Calculated properties

| Crystal | Case | Theory | Remark | Result |
|---|---|---|---|---|
| subsurface H migration toward the (10-11) surface of Ru | least strongly bound atom of the H adlayer (10.6 nm⁻², 7 per cell), from its lowest-energy site within 2.15 Å below the surface to its lowest-energy adsorption site, other adatoms remaining on the surface | rev-vdW-DF2 | not checked against measurements; the saddle leads to a state with another adatom moved | overall energy barrier without zero-point correction 0.23 eV; zero-point energy correction to the barrier 0.04 eV; attempt frequency at 300 °C 9.2e+12 s⁻¹ |
| β-Si3N4(10-10) with 4.5 NH2 and 4.5 NH per nm² | etch step (*N)3Si(NH2) + HF(g) + H2O(g) → (*N)3SiF + H2O(g) + NH3(g) (HF replacing NH2, with H2O as the proton's relay), 1.32 nm² cell | HSE06-D3(BJ)//r2SCAN+rVV10 | r2SCAN+rVV10 missed its lab check on barriers; a better way to the gas may need less | overall reaction barrier, taken as the greatest climb from any state to a later one on the energy profile including desorption 1.05 eV |